Simulation summary

[DFT (r2SCAN)] AgSbF6 (R-3) (remark: doubtful: it relaxed to a cell whose proportions differ from the given one's by over 8%): frequency of the lowest Γ-point optical mode (negative values denote imaginary frequencies) = 75.77 cm^-1, mean high-frequency relative permittivity = 2.257, n_∞ (orientational average) = 1.502
[DSH] vacancy-ordered double perovskite rubidium hexachlorotitanate (Fm-3m, no. 225): computed min. direct gap = 5.549 eV
[rVV10] trigonal NbTaSnSe6 (P3m1, no. 156): bulk modulus = 40 GPa
[PET-OMAD-S (machine-learned potential)] cubic ZrMoW4 (F-43m, no. 216): Hill shear modulus = 92.44 GPa, isotropic Young's modulus in the Voigt–Reuss–Hill (VRH) scheme = 246.1 GPa, elastic stiffness constant C11 = 344.5 GPa, elastic stiffness constant C12 = 191.5 GPa, elastic stiffness constant C44 = 104.9 GPa, ν_H = 0.331